First-principles data

zinc-blende GeSi, S atom occupying a Ge lattice site (SGe), ordered approximant, 1×10²⁶ neutral defects/m³
functional: PBEsol (partly with r²SCAN force constants) + T-matrix and Boltzmann transport
remark: the same calculation in r2SCAN missed its lab check; rough, as its electronic state depends on the k-points; the real, disordered material conducts heat much less well; the force constants are rough
reduction of the lattice thermal conductivity at 300 K: 75 %
added thermal resistivity at 300 K: 28 m K/kW

monoclinic zirconia in P2_1/c, Fe atom occupying a Zr lattice site (FeZr), charge state -1, 5 unpaired electrons, free-carrier scattering neglected, defect concentration 1 × 10²⁰ cm⁻³, directionally averaged
functional: PBEsol (partly with r²SCAN force constants) + T-matrix and Boltzmann transport
remark: the same calculation in r2SCAN missed its lab check on dopants that give free carriers; the defect's scattering is probably a little low; leaves out scattering by the defect's spin or reorientation; the host's anharmonic force constants fit less well than usual
reduction of the lattice thermal conductivity at 300 K: 14 %
added thermal resistivity at 300 K: 15 m K/kW